Formula	Space group	System	Functional	Remark	Surface energy [J/m2]
tetragonal CaAl2Si2(0 0 1) slab	#139	-	r²SCAN	-	0.49
monoclinic Cu2HgSiSeS3(0 0 1) slab	#8	-	r²SCAN	may be polar	0.86
HfRh	Pm-3m	(110) surface	r2SCAN+rVV10	-	1.85
Ti6AuSn	Pm-3	(201) surface	r²SCAN	-	1.96
ErMo6S8	R-3	(21-31) surface	r²SCAN	perhaps lowered by a distortion	0.65
L10 FePt	P4/mmm	(100) surface	r²SCAN	-	2.26
BiBe26Se27	F-43m	(110) surface	r²SCAN	-	0.38
NiZnSn	F-43m	(110) surface, no spin	r²SCAN	-	1.16
tetragonal LaIrGe3(1 1 0) slab	#107	-	r²SCAN	-	1.19
monoclinic Sc3BC3(0 1 0) slab	#12	-	r²SCAN	-	1.24
rhombohedral NiRh3Cd2(01-12) slab	#166	spin polarization neglected	r²SCAN	-	1.61
monoclinic Ag8Hg4FeGe3O16(1 0 0) slab	#5	-	r²SCAN	-	0.39
orthorhombic PrHf4N6(1 3 0) slab	#63	-	r²SCAN	-	1.53
Mo2BeB	Amm2	(010) surface	r²SCAN	-	3.77
hexagonal ordered W0.5Mo0.5C(21-30) slab	#187	-	r²SCAN	-	3.87
Pd2SnSb	P-6m2	(10-10) surface	r²SCAN	-	0.91
ZnInPSe	R3m	(11-20) surface	r2SCAN+rVV10	-	0.69
orthorhombic HfGaGe(0 1 0) slab	#63	-	r²SCAN	-	1.17
trigonal La6Ir2Cu(2-1-12) slab	#162	-	GGA-PBEsol	-	0.75
hexagonal ZrMn2(0001) slab	#194	-	r²SCAN	-	2.35
C6O3N6	P63/m	(0001) surface	r2SCAN+rVV10	-	0.11
monoclinic Sc5GeTe5(0 0 1) slab	#12	-	r2SCAN+rVV10	-	0.68
monoclinic Tl8Ti8W7TeO40F8(1 1 0) slab	#5	-	r²SCAN	-	0.71
monoclinic La3Pt8Ga3(1 0 0) slab	#12	-	r2SCAN+rVV10	-	1.38
L10-ordered MnIr(1 1 0) slab	-	-	r²SCAN	-	2.80
monoclinic Ca7AlRu16O48(1 1 -1) slab	#8	-	r²SCAN	-	0.90
hexagonal Lu2Mn12P7(12-30) slab	#174	-	r²SCAN	-	1.67
hexagonal Y2ScGa3O9(21-30) slab	#185	-	r²SCAN	-	1.06
triclinic Ag4Ta7VF48(1 0 0) slab	#1	-	r2SCAN+D4	-	0.09
Mg27Se26S	Fm-3m	(100) surface	r²SCAN	-	0.39
orthorhombic Gd3Zn11(0 1 0) slab	#71	-	r²SCAN	-	1.26
monoclinic Zr5N2(5 1 0) slab	#15	-	GGA-PBEsol	-	1.95